Simulation summary

Compound & Symmetry & System & Theory & Result & measured \\
\hline
RbSn3As3 & Pnma & - & r²SCAN+rVV10 & modulus of rigidity (G) 17 GPa; elastic modulus (E) 42 GPa & - \\
LaCuOTe & P4/nmm & - & r2SCAN meta-GGA & atomic volume 20.5 Å3/atom & - \\
Zn4Te3Se & P-43m & - & r²SCAN+rVV10 & modulus of rigidity (G) 26 GPa; elastic modulus (E) 68 GPa & - \\
NaPd2Te3 & P-3m1 & - & r2SCAN meta-GGA & K0 28 GPa & - \\
YPd5Al2 & I4/mmm & - & r²SCAN+rVV10 & K0 154 GPa & - \\
Al2BiAs & I-42d & - & r²SCAN+rVV10 & formation enthalpy -0.26 eV/atom & - \\
HfFeGe & P-62m & - & r2SCAN meta-GGA & √⟨v_F²⟩ 2.69 10⁵ m/s; plasma frequency ωp along a 1.97 eV; plasma energy along the b direction 1.97 eV; ωp,c 2.80 eV & - \\
zinc-blende CdTe & F-43m & temperature: 300 & Boltzmann equation in r²SCAN & isotropic average of the lattice thermal conductivity at 300 K at the r2SCAN level 6.04 W m⁻¹ K⁻¹; lowest directional κL at 300 K (r2SCAN, phonon BTE) 6.04 W m⁻¹ K⁻¹; ratio of maximum to minimum directional lattice thermal conductivity at 300 K from the Boltzmann transport equation with the r2SCAN functional 1.00; mode-averaged phonon linewidth normalized by frequency at 300 K with the r2SCAN meta-GGA 2.7 %; relative coherence contribution to the lattice thermal conductivity at 300 K (BTE, r2SCAN) 1.84 % & thermal conductivity = 6.2 W/(m K) \\